Simulation summary

Compound  Method  Highest phonon at Γ without the LO shift by r2SCAN [cm⁻¹]  Top of the phonon spectrum by r2SCAN [cm⁻¹]
rock salt SnSe  r²SCAN+rVV10, harmonic  -36  171